Computed values

clean Ta(110), surface Ta atom (bonded to H and 10 Ta; level with the adsorbate-free surface's top heavy atom; one of 2 alike) beside reacted EtOH (split into C2H5O (on Ta) and H (on Ta)), adsorbate coverage of 0.81 per nm² / r2SCAN on r2SCAN+rVV10 geometries (remark: other products may be lower) / Ta Bader charge (ground state) 0.06 e / Bader charge on Ta in the core-hole state, including the charge of the hole -0.63 e